formula & symmetry & case & theory & remark & result \\
\hline
SiO* dissociation to O* and Si* on the Si-terminated (112) surface of tetragonal WSi2 & - & - & optB88-vdW//rev-vdW-DF2 & not checked against measurements; the surface itself rearranges & reaction energy for separately adsorbed reactants and products 0.04 eV \\
gas-phase protolysis Pt(MeCp)(CH3)3 + CH3OH → Pt(CH3O)(CH3)3 + MeCpH & - & MeCpH: 1-methylcyclopentadiene & ωB97M-V//ωB97X-D3(BJ) & this method missed its lab check on activation energies; the saddle lies below the separated products & H(TS) − H(separated reactants) at 298 K on the singlet (S = 0) surface 86.8 kJ mol⁻¹ \\
monoclinic HfO2 & P2_1/c, No. 14 & Hf self-interstitial, in the q = +4 charge state & DFT (r2SCAN) & such values missed their lab check, which had only other elements; the frozen core may make Hf's shifts 10 to 20% too large & Hf 4f binding energy shift relative to defect-free bulk in the initial-state approximation (single atom 3.3 Å from the defect centre) 0.94 eV \\
reaction CCCC* → 2 C2* on Si-terminated MnP-type RhSi(011) (axes b < a < c) & - & - & r2SCAN+rVV10//rev-vdW-DF2 & not checked against measurements & reaction energy for separately adsorbed reactants and products 0.62 eV \\